Calculated properties

| Compound | Space group | Theory | Result |
|---|---|---|---|
| Br4 P2 | P-1 | r²SCAN+rVV10 | me* (16° from [1−1−1]) 0.73 m0; me* (19° from [1−11]) 1.2 m0; me* (12° from [110]) 2.8 m0 |
| Au7 Pt1 | Fm-3m | DFT (r2SCAN) | closest Au–Au contact distance 2.90 Å; shortest Pt–Au distance 2.90 Å |